Sn2Cu2Ni3Co [Pm, No. 6]
functional: DFT-PBE
remark: doubtful
largest spin moment on one atom: 0.579 μB

Ni2Sr3O6 [R-3c, No. 167]
functional: DFT (r2SCAN)
largest spin moment on one atom: 1.640 μB